Simulation summary

With r2SCAN+rVV10 shifted to the HSE06 gap, we obtain for CeAgNa2Cl8 (space group P-1) a long-wavelength refractive index of 1.99, an electronic part of the relative permittivity (εel) of 3.96, a RI at 589 nm of 1.96, a static electronic birefringence of 0.351, a birefringence (λ = 589 nm) of 0.491 and a photon energy at which the direct absorption coefficient reaches 1 μm⁻¹ of 1.64 eV.
Calculations on SrCrAsO6 (space group P312) with r2SCAN+U yield a mean Cr spin magnetic moment including the spin polarization it induces of 1 Bohr magnetons.
With r²SCAN, we obtain for Hf2IrGa (space group P21/m) a resistivity–mean free path product along the worst axis of 47.0 ×10⁻¹⁶ Ω m².
Calculations on Zn2Pt5Ge (space group Pbam) with r²SCAN yield an elastic stiffness constant C44 of 80.3 GPa, an elastic stiffness constant C55 of 96.4 GPa and an elastic stiffness constant C66 of 51.0 GPa.